DFT results

TaIrCoNi (I-4m2); r2SCAN+rVV10; density of states within about 0.2 eV of the Fermi energy 0.681 states/eV per atom; average v_F 3.073 10⁵ m/s; spin polarization ratio near the Fermi energy -37.13 %; max. atomic spin moment m_s 1.610 μ_B
B2 PdIn, under uniaxial strain of +2.25% in the [111] direction, other dimensions fixed; r²SCAN; mean NN distance 2.836 Å; minimum first-shell coordination distance d_min of In 2.836 Å; longest In bond length in the first coordination shell 2.893 Å
B1 MgO; vdW-DF-cx; theoretical minimum direct band gap 4.461 eV; vs measured: band gap = 7.8 eV (direct)
Ga3AlPN3 (Pm), uniaxially strained by +1.6% along [100]; HSE; theoretical minimum direct band gap 0.636 eV; strain energy 3.056 meV atom⁻¹; tension-positive uniaxial stress 4.691 GPa
TiNH (F-43m), constrained to the ZrNH lattice; PBEsol+SOC; theoretical minimum direct band gap 0.446 eV
Ba2ZnGe (Amm2); GGA-PBEsol; heat of formation -0.39 eV/atom
BaSrCu4O6 (C2/m); DFT-LDA; highest Γ-point phonon frequency of the simulation cell 638.5 cm⁻¹; enthalpy of mixing ΔH_mix from the Cmmm end members SrCu2O3 and BaCu2O3 11.42 meV atom⁻¹
Li2ZnSnSTe3 (Cm); HSE; theoretical band-gap energy 1.23 eV
TaAsO5 (P4/nmm), under uniaxial strain of -3.6% in the [110] direction, other dimensions fixed; r²SCAN; wavenumber of the lowest-lying optical phonon at the Brillouin zone centre (negative if imaginary) -125.0 cm⁻¹; mean high-frequency relative permittivity 3.955; n_∞ (orientational average) 1.989
In2SSe2 (I4_1md); DFT-LDA; electron effective mass 0.19 m_0
SrCu2Se2 (I4/mmm); PET-MAD-S 1.6 (machine-learned potential); cell volume per atom 20.1 Å³ per atom
Ca2Pd4SiGeBi2 (Amm2); SevenNet-0 (machine-learned potential); wavenumber of the lowest-lying optical phonon at the Brillouin zone centre (negative if imaginary) 10.65 cm⁻¹